DFT results

Ge(100)-(2×1), with one H on each dimer atom, reaction Ge-H* + AlMe2(OiPr) → Ge-AlMe(OiPr)* + CH4 (ligand exchange on a hydrogen-ended surface), 1.28 nm² cell / r²SCAN+rVV10 / r(Al-Ge), bond formed, in the product geometry 2.46 Å
an extra Sb atom in organosilicate glass (SiCOH) with CH2 as a quarter of its bridges, mean over cells' lowest sites / r²SCAN+rVV10 on r²SCAN geometries (remark: not checked against measurements; the glass is a bond-switching model) / (0/+1) CTL above the VBM 1.81 eV / (-1/0) CTL above the VBM 4.05 eV
amorphous Ga-Zn oxide (Ga:Zn = 5:1), Ga atom (neighbours O at 1.86, 1.92, 1.92 and 1.94 Å; nearest metal Ga at 2.83 Å; 2.12 Å from the defect) at an O vacancy (charge +1; the missing O was bonded to 3 Ga and 1 Zn; nearest metals Ga at 1.7 Å, Ga at 2.1 Å, Ga at 2.1 Å, Zn at 2.7 Å and Ga at 3.5 Å) / r2SCAN (remark: a learned potential made the glass; this form is never the stable one in HSE06) / s contribution to the local spin moment in the PAW sphere 0.012 electrons / atomic p spin population (PAW sphere) 0.035 electrons / local d spin magnetization in the PAW sphere 0.015 electrons
[CoCl6]³⁻(aq), octahedral, singlet / B3LYP-D4/C-PCM with no outer waters (remark: a closed shell was kept, though an open one is lower) / highest harmonic frequency 285 1/cm
O atom loss from gaseous TaO(NH2)3 to form Ta(NH2)3 / r²SCAN-D4//ωB97X-D3(BJ) (remark: not checked against measurements) / ΔE_diss(0 K) 8.65 eV
amorphous In2O3, O atom (bonded to 4 In; to 3 In without the defect; 2.66 Å from the defect) at an O vacancy holding one H (charge +1; as H on metal; the missing O was bonded to 3 In; nearest metals In at 1.6 Å, In at 2.2 Å, In at 2.4 Å, In at 3.1 Å and In at 3.8 Å) / LAK on r²SCAN geometries (remark: such values missed their lab check; a learned potential made the glass; includes a lasting rearrangement of the glass) / C_Q(¹⁷O) 3.92 MHz
gas-phase reaction ReCp(CO)2(N2) → ReCp(CO)(N2) + CO / r²SCAN-D4//PBE0-D3(BJ) (remark: not checked against measurements; a ground state's spin is unsure) / BDE at 298 K 302.8 kJ/mol
reaction SiOC(CH3)(CHC(CH3)(O))* → acac* + Si* on Si-terminated CoSi2(111), acac: acetylacetonate / harmonic transition-state theory on r²SCAN+rVV10//rev-vdW-DF2 (remark: the same calculation in rev-vdW-DF2 missed its lab check on barriers) / decadic logarithm of the forward rate coefficient in s⁻¹ at 200 °C 0.2 / decadic logarithm of the forward rate coefficient in s⁻¹ at 300 °C 2.5 / decadic logarithm of the forward rate coefficient in s⁻¹ at 400 °C 4.2 / log10 of the reverse reaction rate per site in s⁻¹ at unit coverages and 300 °C 4.5
polar o-ZrO2 with 3.12% of the cations replaced by Ba and 1.56% of the O sites left vacant as compensation, clamped to the polar phase's (001) plane at -3% biaxial strain, in its own lowest orientation, one quasi-random Zr31BaO63 cell / LDA (remark: not checked against measurements) / energy relative to the polar orthorhombic Pca2_1 film -60.6 meV per formula unit
Al2Pd (No. 225), (001) top surface, current along [110], single crystal with fully diffuse surfaces / r²SCAN + a Boltzmann size-effect model (remark: not checked against measurements; its bulk resistivity comes from a calculation that missed its lab check) / resistivity at 295 K for a film thickness of 5 nm 14.4 μΩ cm / resistivity at 295 K for a film thickness of 10 nm 10.6 μΩ cm / resistivity at 295 K for a film thickness of 20 nm 8.44 μΩ cm
C2H6 on Rh(111) / detailed balance with unit sticking on rev-vdW-DF2 (remark: this method missed its lab check on binding energies) / log10(k_des/s⁻¹) at 200 °C 11.2 / log10(k_des/s⁻¹) at 300 °C 11.6 / log10(k_des/s⁻¹) at 400 °C 11.9
O at the Σ3 (111)[1-10] symmetric tilt grain boundary (coherent twin) in fcc Al, interstitial, 2.89 solute atoms per nm² / r2SCAN (remark: the solute's site lies off the boundary plane) / minimum O–Al separation 1.86 Å / solute-induced expansion normal to the boundary (relative to the clean boundary) 0.09 Å
gaseous ZrO2, name: zirconium dioxide / ωB97X-D3(BJ) / harmonic frequency 1 of 3 (lowest to highest) 303 1/cm / harmonic frequency 2 of 3 (lowest to highest) 898 1/cm / harmonic frequency 3 of 3 (lowest to highest) 974 1/cm
m-HfO2, Zr(i) diffusion, path: the lowest for long-range travel along one line, charge +4 / HSE06 (remark: not checked against measurements) / activation energy for migration 2.21 eV
S_Si at the (114)[1-10] symmetric tilt grain boundary in C11b MoSi2, one solute atom per 0.81 nm² / RPBE (remark: not checked against measurements; the fracture surfaces are metastable) / ΔW_sep per solute atom (Rice-Wang), solute at the most stable site of either fracture surface, negative for embrittlement -1.81 eV
a-InGaO (In:Ga = 1:2), In atom (neighbours O at 2.09, 2.12, 2.17, 2.22 and 2.31 Å; nearest metal Ga at 3.18 Å; 4.7 Å from the defect) at an O vacancy (charge +1; the missing O was bonded to 3 Ga; nearest metals Ga at 2.0 Å, Ga at 2.1 Å, Ga at 2.4 Å, Ga at 2.8 Å and Ga at 3.3 Å) / HSE06 on r²SCAN geometries (remark: not checked against measurements; a learned potential made the glass; this method's Ga and In couplings were 30 to 70% too small in two measured radicals; the isotropic part lacks core polarization; this form is never the stable one in HSE06) / ¹¹⁵In isotropic hyperfine coupling constant 116 MHz / smallest-magnitude principal value of the ¹¹⁵In hyperfine tensor 114 MHz / ¹¹⁵In hyperfine interaction along the principal axis of second-strongest coupling 114 MHz / principal ¹¹⁵In hyperfine coupling constant of greatest magnitude 120 MHz
aqueous cleavage of the In-O bond of In(OH)2(H2O)-OGa(OH)2(H2O) (a cluster model of an oxide of In, Ga, Zn or Sn, such as IGZO or ITO) by F⁻, 3 further explicit waters, etchant at 1 mol/L, a path on which the metal first binds the new group / ωB97M-V/C-PCM//B3LYP-D4 (remark: this method missed its lab check; the change with temperature is unreliable; the metal has fewer neighbors than in many solids, so may react far more easily than its film; the metal may hold too few waters; ωB97M-V's barriers on metals are below measured ones; forms with a further bridge, which can be much lower, were left out) / log10(k_Eyring/s⁻¹) per bond at 80 °C with 1 mol/L etchant 7.7
amorphous InGaZnO4 of low density (5.24 g/cm³), Zn atom (neighbours O at 1.88, 1.88 and 2.07 Å; H at 1.64 Å; nearest metal Zn at 2.78 Å; 1.64 Å from the defect) at an O vacancy holding two H (charge +1; as two H on metals; the missing O was bonded to 2 Ga and 2 Zn; nearest metals Ga at 1.8 Å, Zn at 2.1 Å, Ga at 2.7 Å, Zn at 3.0 Å and Zn at 3.6 Å) / HSE06 on r²SCAN geometries (remark: a learned potential made the glass; the structure isn't a minimum in HSE06; this form is never the stable one in HSE06) / s contribution to the local spin moment in the PAW sphere -0.009 electrons / atomic p spin population (PAW sphere) 0.037 electrons / local d spin magnetization in the PAW sphere 0.086 electrons
stepwise complex formation equilibrium [MnF2(H2O)4] + F⁻ ⇌ [MnF3(H2O)3]⁻ + H2O in aqueous medium / ωB97M-V/C-PCM//B3LYP-D4 with no outer waters (remark: the same calculation in ωB97M-V/SMD missed its lab check) / log K for binding at 25 °C 8.7
clean molybdenum (110) surface, full inhibitor layer of butylamine (bound by BuNH2 → C4H10N* + ½ H2), 1.54 nm² cell, 5.9 molecules per nm² / RPBE//r²SCAN+rVV10 (remark: r2SCAN+rVV10 missed its lab check on layers' densities and losses) / mean per-molecule reaction energy (ΔE) -0.06 eV / reaction energy of re-inserting the least stable molecule into the layer 0.88 eV
a-InZnO (In:Zn = 1:1), Zn atom (bonded to 5 O at 1.92 to 2.29 Å), defect-free, quenched sample 2 / r2SCAN (remark: such values missed their lab check; a learned potential made the glass; the sign means little, as η is near 1) / ⁶⁷Zn NMR quadrupolar coupling parameter C_Q 17.2 MHz / ηQ 0.94
gas-phase dissociation SiF(NMe2) → SiF + NMe2 / B2GP-PLYP-D3(BJ)//ωB97X-D3(BJ) (remark: not checked against measurements) / ΔE_diss(0 K) 4.18 eV
methylated amorphous SiO2 (a model of SiOCH), with 2.8 Si-CH3 and 1.4 OH per nm², reaction OH* + MeSO3H → O3SMe* + H2O (MeSO3H = methanesulfonic acid), 1.45 nm² cell, gas at 10 Pa / transition-state theory on r²SCAN+rVV10 (remark: this method missed its lab check on sticking probabilities; a higher saddle may lie on the way; a lower path may exist; one patch of a glass that a learned potential made; the saddle covers only part of the step; the slab may have a lower form) / base-10 logarithm of the per-site net rate in s⁻¹ at 150 °C, assuming no competing reactions -1.6 / base-10 logarithm of the per-site net rate in s⁻¹ at 250 °C, assuming no competing reactions -1.6 / base-10 logarithm of the per-site net rate in s⁻¹ at 350 °C, assuming no competing reactions -1.5 / base-10 logarithm of the per-site net rate in s⁻¹ at 450 °C, assuming no competing reactions -1.5
gas-phase reaction SiH3(NMe2) + H2O → SiH2(NMe2)(OH) + H2 / r²SCAN-D4//PBE0-D3(BJ) / reaction enthalpy at 298 K -100.2 kJ/mol